We ran DFT (PBE) on orthorhombic Na2TiCl4 (Pbam) and found that its net magnetic moment μ is 0.3 μB per atom.